DFT results

[harmonic transition-state theory on rev-vdW-DF2] elementary step Mo((CH3)3CN)2(N(CH3)2)2(ads) → Mo(CH3C(CH2)(CH3)N)((CH3)3CN)(N(CH3)2)2(ads) + H(ads) on CO-precovered Mo(110) (4.6 CO nm⁻²), supercell area of 1.75 nm² (remark: this method missed its lab check on clean surfaces' barriers; any barrier to entering the layer is left out; may be too fast, as any rise to the separated fragments isn't counted): decadic logarithm of the reactive sticking coefficient at 300 °C in the absence of blocking by the layer = 0.0
[PBE0-D3(BJ) on r²SCAN+rVV10 geometries] Ta2O5 glass, reaction Ta-O + HBr → Ta-Br + H-O of one molecule with one Ta-O bond, attack at Ta 5-fold coordinated by O, leaving O 2-fold coordinated by Ta with a 147° bond angle, one 1.9 Å bond chosen for low TS and product energies (remark: not checked against measurements; a learned potential made the glass; the search is unsure in glasses with a metal): energy of the pre-reaction complex relative to the gas-phase molecule and the bare glass = 0.38 eV
[optB86b-vdW on r²SCAN geometries] TiAlN2 in I4_1/amd, No. 141, Ga diffusion by exchange with a vacancy, ordered-alloy cell, substitutional defect at N as a complex with a N monovacancy (remark: not checked against measurements): vacancy–solute binding energy, positive for attraction = 0.89 eV
[DFT (r2SCAN)] monoclinic ZrO2 in P21/c, Cl on O's site next to Ta on Zr's site, in its lowest form at each charge (remark: the supercell may bias an open shell's anisotropy; not checked against measurements): strain derivative of the defect formation energy, dE_f/dε, for biaxial tension in the (001) plane, q = +1, EF at the VBM = -165 meV/%, slope of defect formation energy vs. tensile strain, uniaxial stress along [100], charge +1, Fermi level at the valence band edge = 31 meV/%